{"formula": "bcc tungsten", "experimental value": "a = 3.165 Å (bcc, 298 K), density 19.3 g/cm³ (bcc, wire)", "xc": "DFT-PBE", "a-axis length [Å]": 3.186, "ρ_calc [g/cm^3]": 18.88, "average nearest-neighbour interatomic distance [Å]": 2.759, "shortest interatomic distance d_min [Å]": 2.759}
{"formula": "La2MgZn", "sg": "P4/mmm", "xc": "DFT-PBEsol", "near-Fermi-level density of states (DOS, window half-width ≈ 0.4 eV) [states/eV per atom]": 0.991}
{"formula": "ordered PbS0.5Se0.25Te0.25", "sg": "R3m, #160", "case": "(11-20) surface plane, 8.8 Å thick layer", "xc": "DFT (r2SCAN)", "EA [eV]": 3.38}
{"formula": "Al2O3", "case": "(0001) film, about 9 Å thick, with Sc for the outermost Al", "xc": "DFT-PBEsol", "EA [eV]": 1.05}